Computed values

## Ru-Ir-Co compound Ru4Ir4Co, (100)-oriented film, about 8 Å thick (on the ordered crystal's own axes)
hybrid DFT (HSE06) results
remark: doubtful
work function Φ: 4.33 eV

## Ru-Ir-Co compound RuIr3Co3 (P6_3/m), neutral Ru vacancy (V_Ru), 28-atom cell
DFT (PBEsol) results
remark: doubtful
net μ_spin per cell: 14.07 μ_B

## Ta-Ru compound Ta5Ru (C2/m), (110) facet, 9.2 Å film
SCAN+rVV10 results
work function Φ: 3.85 eV

## HfZr3C4 (hafnium zirconium carbide) (R-3m), N at the C position (N_C) (next to 6 Zr), 1 in 16
DFT (PBEsol) results
substitutional energy: -2.38 eV

## Zr2VS4Te2 (Cm), neutral vanadium antisite on the Zr site (4-fold site), 27-atom cell
r2SCAN+D3(BJ) results
mean outward relaxation of the nearest neighbours around the defect: -0.127 Å
largest atomic shift in the host crystal: 0.234 Å

## MnCo2Fe3 (P-3m1)
DFT (PBEsol) results
electronic DOS in a window of about ±0.4 eV centered on the Fermi energy: 1.111 states/eV per atom
spin polarization around the Fermi energy: 7.98 %
largest single-site spin moment (m_max): 2.545 μ_B
magnetocrystalline anisotropy energy (MAE, easy axis positive): -0.011 meV atom⁻¹
magnetocrystalline anisotropy energy density (positive for an easy axis): -0.157 MJ/m³
μ_orb of the most magnetic element: 0.050 μ_B

## Bi3SbW2O12 (Cm)
DFT (PBEsol) results
remark: doubtful: the cell and its end members may not have kept one structure
mixing energy relative to Bi2WO6 and Sb2WO6 in the C2/m structure: -0.965 meV atom⁻¹

## Sr-Rh-Zn compound Sr2RhZn (R3m), (11-20) facet, 4.3 Å film
r2SCAN+D3(BJ) results
γ_surf: 0.71 J/m2